{"formula": "Pt2SSe3 (010) surface", "sg": "Cm, No. 8", "case": "film thickness 5.6 Å", "xc": "DFT (PBEsol)", "remark": "doubtful", "density of states within about 0.2 eV of the Fermi level [states/eV per atom]": 0.393}
{"formula": "InN5Sc2Y2 (010) surface", "sg": "Immm, No. 71", "case": "film thickness 7.0 Å", "xc": "DFT-LDA", "remark": "doubtful: it includes the strain energy of another functional's geometry", "surface energy [J/m2]": 1.3}
{"formula": "Hf2SSe3", "sg": "Pm, No. 6", "case": "substitutional Sb impurity at the Se site (Sb_Se) (site 1 of 3), on 1 of 12 sublattice sites", "xc": "rev-vdW-DF2", "substitution energy [eV]": 2.6}
{"formula": "Ge2HfO8Zr", "sg": "I-4, No. 82", "case": "neutral H in an interstitial position (H_i), vs. pure elements, 24 atoms/cell", "xc": "vdW-DF-C09", "remark": "doubtful: it includes the strain energy of another functional's geometry", "formation energy [eV]": 2.3}
{"formula": "cubic CoSe2", "sg": "Pa-3", "xc": "r2SCAN meta-GGA", "density of states within about 0.4 eV of the Fermi level [states/eV per atom]": 0.318, "spin polarisation near the Fermi level [%]": 82.78, "largest spin moment on one atom [μB]": 1.049}
{"formula": "NbO4V", "sg": "I41md, No. 109", "xc": "r2SCAN meta-GGA", "remark": "doubtful: it includes the strain energy of another functional's geometry", "formation energy [eV/atom]": -2.8}
{"formula": "antiperovskite CInLa3", "xc": "revPBE", "density of states within about 0.4 eV of the Fermi level [states/eV per atom]": 0.723}
{"formula": "δ-NW (11-20) surface", "sg": "P-6m2, No. 187", "case": "film thickness 7.1 Å", "xc": "PW91", "density of states within about 0.2 eV of the Fermi level [states/eV per atom]": 0.606}
{"formula": "B2Lu", "case": "slab model of the (11-20) surface, roughly 10 angstroms thick", "xc": "DFT-LDA", "density of states within about 0.2 eV of the Fermi level [states/eV per atom]": 0.411}
{"formula": "GaInO3", "sg": "R32, No. 155", "case": "neutral In vacancy (V_In), vs. pure elements, 40 atoms/cell", "xc": "PET-OMat-S (machine-learned potential)", "formation energy [eV]": 7.4}
{"formula": "Ga3Al3P2N4", "sg": "Cm", "case": "Sb substituting for P (next to 3 Al and 1 Ga), 1 in 6", "xc": "HSE06@PBE", "calculated widest gap near the Fermi level [eV]": 2.564, "calculated gap between filled and empty levels [eV]": 2.564}
{"formula": "filled skutterudite Fe4LaP12", "case": "neutral P vacancy (V_P), calculated in a cell of 34 atoms", "xc": "rev-vdW-DF2", "density of states within about 0.4 eV of the Fermi level [states/eV per atom]": 0.245}
{"formula": "Ge2Si4Ta3", "sg": "C222, No. 21", "xc": "SevenNet-l3i5 (machine-learned potential)", "volume [Å³/atom]": 15}
{"formula": "BaS6Sc2Sr2", "sg": "I4mm, No. 107", "xc": "PET-MAD-S 1.6 (machine-learned potential)", "bulk modulus [GPa]": 53}
{"formula": "Al4CoCu", "sg": "P4/mmm, No. 123", "xc": "DFT (PBEsol)", "volume [Å³/atom]": 15}
{"formula": "GeSi14Sn", "sg": "Cm, No. 8", "xc": "PET-OMat-S (machine-learned potential)", "bulk modulus [GPa]": 79}
{"formula": "Co2Ni4Pd", "sg": "C2/m, No. 12", "xc": "DFT (PBE)", "lattice constant a [Å]": 4.425, "lattice constant b [Å]": 2.555, "lattice constant c [Å]": 14.51, "density [g/cm³]": 9.338, "mean distance to the nearest neighbour [Å]": 2.481, "mean distance from Pd to its 12 nearest neighbours [Å]": 2.614}
{"formula": "Mo2S2SeTe", "sg": "Cm, No. 8", "case": "two-dimensional (2D) nanosheet, layer count 1", "xc": "PET-OMat-S+D3(BJ) (machine-learned potential)", "formation energy [eV/atom]": -0.6}
{"formula": "α-OSn", "case": "two-dimensional (2D) nanosheet, 2 monolayers", "xc": "PBE+D3(BJ)", "cleavage energy [J/m2]": 0.6}
{"formula": "S4SeZn5 (010) surface", "sg": "Cm, No. 8", "case": "film thickness 3.8 Å", "xc": "DFT (PBE)", "remark": "doubtful: it includes the strain energy of another functional's geometry", "surface energy [J/m2]": 0.4}
{"formula": "Cu2La (10-11) surface", "sg": "P6/mmm, No. 191", "case": "film thickness 13.2 Å", "xc": "PBE+D3(BJ)", "work function [eV]": 3.2}
{"formula": "Ti3VSi2C2", "sg": "P3m1", "case": "neutral C vacancy (next to 3 Ti and 3 V), 32-atom cell", "xc": "DFT (PBEsol)", "remark": "doubtful: the average over energy may be far from the value at the Fermi level itself, and can even change the other way", "density of states within about 0.4 eV of the Fermi level [states/eV per atom]": 0.516}
{"formula": "BiGaMg4", "sg": "R-3m, No. 166", "xc": "PET-MAD-S 1.6 (machine-learned potential)", "shear modulus (Hill average) [GPa]": 26.69, "Young's modulus (Hill average) [GPa]": 66.32, "elastic constant C11 [GPa]": 80.91, "elastic constant C12 [GPa]": 22.88, "elastic constant C13 [GPa]": 25.23, "elastic constant C33 [GPa]": 77.78}
{"formula": "Pt2S7SeZr2", "case": "two-dimensional (2D) nanosheet", "xc": "WC", "remark": "doubtful", "electron affinity [eV]": 5.2}